Calculated properties

Within r2SCAN+rVV10, a substitutional Hf impurity at the Ge site (Hf(Ge)) in triclinic ordered GeSe0.25S0.75 (P-1) (ordered compound, not a random alloy, Wyckoff site 2i, 3 × S at d_avg = 2.44 Å) is found to have a nearest-neighbour distance d_NN of Hf (neighbour: S), charge +2 of 2.53 Å, a displacement of Hf from the lattice site in charge state +2 of 0.39 Å, a nearest-neighbour distance d_NN of Hf (neighbour: S), charge +1 of 2.54 Å, a displacement of Hf from the lattice site in charge state +1 of 0.40 Å, a nearest-neighbour distance d_NN of Hf (neighbour: S), charge 0 of 2.48 Å and a displacement of Hf from the lattice site in charge state 0 of 0.43 Å.